Simulation summary

HSE06 on r2SCAN geometries predicts that a Zn atom (neighbours O at 1.82, 1.89 and 2.06 Å; nearest metal Ga at 2.97 Å; 1.95 Å from the defect) at an O vacancy (charge +2; the missing O was bonded to 1 In, 1 Ga and 2 Zn; nearest metals Zn at 2.0 Å, Ga at 2.1 Å, Zn at 2.1 Å, In at 2.9 Å and Zn at 3.1 Å) in a-InGaZnO₄ at a low density of 4.75 g/cm³ (remark: such values missed their lab check; a learned potential made the glass; the sign means little, as η is near 1) has a ⁶⁷Zn quadrupole coupling C_Q (eQV_zz/h) of -47.6 MHz and a quadrupole asymmetry parameter η of 1.
HSE06 on r2SCAN geometries predicts that a Zn atom (bonded to 5 O; to 4 O without the defect; 3.70 Å from the defect) at an O vacancy (charge 0; the missing O was bonded to 1 Ga and 3 Zn; nearest metals Ga at 1.6 Å, Zn at 1.6 Å, Zn at 1.9 Å, Zn at 2.5 Å and Zn at 3.3 Å) in amorphous In-Ga-Zn-O (In:Ga:Zn = 1:3:6) (remark: such values missed their lab check; a learned potential made the glass) has a ⁶⁷Zn quadrupole coupling C_Q (eQV_zz/h) of -19.1 MHz.
HSE06 on r2SCAN geometries gives a Zn atom (bonded to 4 O; 3.31 Å from the defect) at an O vacancy (charge 0; the missing O was bonded to 1 In and 4 Zn; nearest metals Zn at 1.7 Å, Zn at 1.7 Å, In at 2.3 Å, Zn at 2.3 Å and Zn at 2.4 Å) in amorphous In-Zn-O with In:Zn = 1:5 (remark: such values missed their lab check; a learned potential made the glass; it may ionize in a larger cell) a ⁶⁷Zn quadrupole coupling C_Q (eQV_zz/h) of 9.8 MHz.
r2SCAN meta-GGA gives a Zn atom (bonded to 4 O; 3.03 Å from the defect) at interstitial H (charge +1; as a hydroxyl; nearest metals Zn at 2.3 Å, Zn at 2.4 Å, In at 2.4 Å, Zn at 2.4 Å and In at 2.8 Å) in amorphous In-Zn oxide (In:Zn = 1:2) (remark: such values missed their lab check; a learned potential made the glass; the sign means little, as η is near 1) a ⁶⁷Zn quadrupole coupling C_Q (eQV_zz/h) of 22.8 MHz and a quadrupole asymmetry parameter η of 0.90.